Computed values

monoclinic Ge5Si (C2/m) by HSE06 -> shortest distance between non-H atoms 2.404 Å